First-principles data

glassy InGaZnO4, O atom (bonded to 1 In, 1 Ga and 2 Zn; 3.39 Å from the defect) at an O vacancy holding two H (charge +2; as one H on metal and a hydroxyl; the missing O was bonded to 1 In and 2 Ga; nearest metals Ga at 1.9 Å, Ga at 2.1 Å, In at 2.3 Å, Zn at 2.9 Å and Zn at 3.1 Å) / r2SCAN meta-GGA (remark: such values missed their lab check; a learned potential made the glass; includes a lasting rearrangement of the glass) / ¹⁷O quadrupolar coupling constant C_Q -1.84 MHz / η_Q 0.31